{"formula": "corundum (Al₂O₃)", "case": "Zr_Al-Mg_Al pair, charge +1, spin 1/2, about C1 symmetry, nucleus: Al with 6 O at 1.81 to 2.01 Å, 1.84 Å from the atom with the most spin", "xc": "HSE06", "remark": "the isotropic part lacks core polarization", "²⁷Al Fermi contact coupling A_iso [MHz]": -28.2, "²⁷Al anisotropic hyperfine constant b (A∥ = a + 2b) [MHz]": 0.92}
{"formula": "2H-AlN", "case": "Va_Al-Zr_Al pair, charge -1, spin 1/2, about C1 symmetry, nucleus: Al with 4 N at 1.87 to 1.89 Å, 1.87 Å from the atom with the most spin", "xc": "r²SCAN on HSE06 geometries", "remark": "the isotropic part lacks core polarization", "²⁷Al Fermi contact coupling A_iso [MHz]": -29.3, "²⁷Al anisotropic hyperfine constant b (A∥ = a + 2b) [MHz]": 1.10}